DFT results

We ran HSE on V_O with added N near the a-Al2O3/a-InGaZnO4 interface (1.2 Å deep in a-Al2O3, measured from interface 1) (remark: one site in one model; the passivant doesn't stay bonded at the defect; its depth differs with its charge) and found that its IAO charge of the N atom, charge state +4 is 0.21 e and its Hirshfeld spin population of the most spin-polarized atom, N, charge state +4 is 0.63 μB.